Crystal; Space group; System; Functional; Remark; Result
MoNi₃(10-10) surface; P6₃/mmc; film 13.0 angstroms in thickness; DFT-PBEsol; -; density of states N(E) averaged over approximately EF ± 0.2 eV 0.945 states/eV per atom
Ti₂MnFe(110) surface; Fm-3m; film 6.2 angstroms in thickness; DFT-r2SCAN; doubtful; "density of states N(E) averaged over approximately EF ± 0.2 eV 0.857 states/eV per atom; spin polarisation of the electronic states near the Fermi level -28.59 %; maximum local spin moment 3.333 μB"
Ti₄CO(110) surface; I4₁md; film 7.4 angstroms in thickness; r2SCAN+D3(BJ); -; density of states N(E) averaged over approximately EF ± 0.2 eV 1.116 states/eV per atom
WCoGe; P-62m; -; DFT (LDA); -; "density of states N(E) averaged over approximately EF ± 0.2 eV 1.282 states/eV per atom; spin polarisation of the electronic states near the Fermi level -13.39 %; maximum local spin moment 0.411 μB"
Mg2Y3Ag; P4/mmm; -; DFT-r2SCAN; -; density of states N(E) averaged over approximately EF ± 0.2 eV 0.894 states/eV per atom
PdCuGa; I4mm; -; DFT-r2SCAN; -; "density of states N(E) averaged over approximately EF ± 0.2 eV 0.323 states/eV per atom; average band velocity magnitude at EF 9.696 10⁵ m/s"
TaRu₃Ge₂; -; slab cut parallel to the (101) plane, approximately 11 Å thick, indexed in the ordered unit cell, with Pd on the outermost Ru sites; DFT-PBEsol; -; density of states N(E) averaged over approximately EF ± 0.2 eV 0.555 states/eV per atom
marcasite-type cobalt diselenide(010) surface; -; film 11.4 angstroms in thickness; DFT-PBEsol; -; density of states N(E) averaged over approximately EF ± 0.2 eV 0.430 states/eV per atom
TiTa₂(110) surface; I4/mmm; film 11.6 angstroms in thickness; DFT-PBEsol; -; density of states N(E) averaged over approximately EF ± 0.2 eV 1.627 states/eV per atom
Ti₆In₂N(111) surface; Fm-3m; film 19.1 angstroms in thickness; vdW-DF-cx; -; density of states N(E) averaged over approximately EF ± 0.2 eV 1.321 states/eV per atom
MnSn; P6/mmm; (10-10) surface, 16.9 Å film; DFT-HSE06; -; "density of states N(E) averaged over approximately EF ± 0.2 eV 0.398 states/eV per atom; spin polarisation of the electronic states near the Fermi level -19.82 %; maximum local spin moment 4.168 μB"
Sn₆AsTe₃S₂(010) surface; C2/m; film 19.1 angstroms in thickness; DFT-HSE06; -; density of states N(E) averaged over approximately EF ± 0.2 eV 0.271 states/eV per atom
Sr₄IrAu(101) surface; P4/mmm; film 4.2 angstroms in thickness; DFT (LDA); doubtful; density of states N(E) averaged over approximately EF ± 0.2 eV 0.284 states/eV per atom
Sc₂Pt₅Zn; -; slab cut parallel to the (100) plane, approximately 8 Å thick, indexed in the ordered unit cell, with Rh on the outermost Pt sites; DFT-PBEsol; -; density of states N(E) averaged over approximately EF ± 0.2 eV 0.525 states/eV per atom
BaPd2Ge; P63/mmc; -; vdW-DF3-opt1; -; density of states N(E) averaged over approximately EF ± 0.2 eV 0.625 states/eV per atom
NiCu(001) surface; C2/m; film 12.7 angstroms in thickness; DFT-r2SCAN; -; "density of states N(E) averaged over approximately EF ± 0.2 eV 0.919 states/eV per atom; maximum local spin moment 0.630 μB"
Ti₂PdZn(100) surface; I4/mmm; film 7.7 angstroms in thickness; mBEEF; -; density of states N(E) averaged over approximately EF ± 0.2 eV 1.265 states/eV per atom
Ba2Ca7; P-31m; -; r2SCAN-L; -; density of states N(E) averaged over approximately EF ± 0.2 eV 1.356 states/eV per atom
ScRuSi(10-10) surface; P-62m; film 5.9 angstroms in thickness; DFT-r2SCAN; -; density of states N(E) averaged over approximately EF ± 0.2 eV 0.765 states/eV per atom
Ba2InTe4; P21/m; (001) surface, 9.3 Å film; SCAN+rVV10; -; density of states N(E) averaged over approximately EF ± 0.2 eV 0.071 states/eV per atom
Hf₂Fe₃Sn(10-10) surface; P6₃/mmc; film 13.1 angstroms in thickness; DFT-r2SCAN; -; "density of states N(E) averaged over approximately EF ± 0.2 eV 0.551 states/eV per atom; spin polarisation of the electronic states near the Fermi level -5.70 %; maximum local spin moment 2.835 μB"
Ti₂MoCu; P4/mmm; -; DFT-r2SCAN; -; "density of states N(E) averaged over approximately EF ± 0.2 eV 0.937 states/eV per atom; average band velocity magnitude at EF 3.385 10⁵ m/s"
WIr; P4/mmm; -; DFT-r2SCAN; -; "density of states N(E) averaged over approximately EF ± 0.2 eV 0.396 states/eV per atom; average band velocity magnitude at EF 8.431 10⁵ m/s"
Co₂Cu₅; C2/m; -; DFT-PBEsol; -; "density of states N(E) averaged over approximately EF ± 0.2 eV 0.666 states/eV per atom; spin polarisation of the electronic states near the Fermi level -49.48 %; G_VRH 72.22 GPa; E_VRH 191.5 GPa; maximum local spin moment 1.551 μB; isotropic Poisson ratio (VRH) 0.326"
ScMnRuSi₂(100) surface; I-4m2; film 3.9 angstroms in thickness; r2SCAN+rVV10; -; "density of states N(E) averaged over approximately EF ± 0.2 eV 0.542 states/eV per atom; spin polarisation of the electronic states near the Fermi level 40.67 %; maximum local spin moment 3.907 μB"
elemental tin; -; slab cut parallel to the (110) plane, thickness ≈ 8 Å; DFT-HSE06; -; density of states N(E) averaged over approximately EF ± 0.2 eV 0.447 states/eV per atom
Pt3CuAl2; P4/mmm; -; DFT-HSE06; -; density of states N(E) averaged over approximately EF ± 0.2 eV 0.230 states/eV per atom
Zr₂ZnN(100) surface; Cmcm; film 6.5 angstroms in thickness; DFT-r2SCAN; doubtful: the cells may differ in a second way, such as a distortion that only some of them made, so their differences needn't come from the stated change; density of states N(E) averaged over approximately EF ± 0.2 eV 0.694 states/eV per atom
Hf₃RhPd₂Al₃; -; slab cut parallel to the (10-10) plane, roughly 12 angstroms thick, using the ordered phase's crystallographic axes; DFT-HSE06; -; density of states N(E) averaged over approximately EF ± 0.2 eV 0.525 states/eV per atom
CoPt₂Ni₂Si₄(11-20) surface; P3m1; film 3.9 angstroms in thickness; r2SCAN+rVV10; -; density of states N(E) averaged over approximately EF ± 0.2 eV 0.729 states/eV per atom
LaSc₅Al₄; P4/mmm; -; r2SCAN+SOC; -; density of states N(E) averaged over approximately EF ± 0.2 eV 0.532 states/eV per atom
Rh₅Ge₃(100) surface; Pbam; film 8.1 angstroms in thickness; DFT-HSE06; -; density of states N(E) averaged over approximately EF ± 0.2 eV 0.505 states/eV per atom